Within N12-SX, InSbS3 (space group P3m1, no. 156) is found to have a calculated minimum direct band gap of 1.480 eV. C4H10Se (space group P1, no. 1) was studied in DFT (r2SCAN), where its calculated minimum direct band gap equals 3.955 eV. Within hybrid DFT (HSE06), Cs2SnF2I4 (space group I4/mmm, no. 139) is found to have a calculated minimum direct band gap of 2.371 eV. C4H4N6S2 (space group C2/c) (at 2 GPa) was studied in r2SCAN+rVV10, where its calculated minimum direct band gap equals 3.727 eV. Be2Mg3Se2Te3 (space group R3m, no. 160) (-2% biaxial strain in the (0001) plane) was studied in B3LYP, where its calculated minimum direct band gap equals 2.639 eV. Within hybrid DFT (HSE06), Ca2Ti2SnO8 (space group C2/m, no. 12) (+1.5% uniaxial strain along [001]) is found to have a calculated minimum direct band gap of 4.838 eV, a hole conductivity effective mass (directional harmonic mean) of 2.472 m_0, an E(ε) − E(0) of 1.833 meV atom⁻¹ and a tension-positive uniaxial stress of 3.065 GPa. Within optPBE-vdW, Pb2ScBiO6 (space group R-3, no. 148) (+0.75% uniaxial strain along [0001]) is found to have a calculated minimum direct band gap of 1.651 eV. Within GW (G₀W₀@r2SCAN), Ti5Pt3Ni2Ge5 (space group C2, no. 5) (at 5 GPa) is found to have a calculated minimum direct band gap of 1.265 eV. InGa3Al2N6 (space group C222, no. 21) was studied in RS-DDH, where its calculated minimum direct band gap equals 3.174 eV. Sc4InN5 (space group I4/m, no. 87) was studied in hybrid DFT (HSE06), where its calculated minimum direct band gap equals 2.527 eV. Within hybrid DFT (HSE06), Pb3ZnSnS5 (space group R3m) (on the lattice of Pb3CdSnS5) is found to have a calculated minimum direct band gap of 1.086 eV. Within hybrid DFT (HSE06), Cs6H2ClF3 (space group Cm, no. 8) is found to have a calculated minimum direct band gap of 4.244 eV, a G_VRH of 7.49 GPa, a Young's modulus (Voigt–Reuss–Hill average) of 19.13 GPa, a VRH Poisson's ratio of 0.276, an aggregate compressional wave velocity V_P of 2.504 km s⁻¹ and a polycrystalline transverse sound velocity of 1.392 km s⁻¹.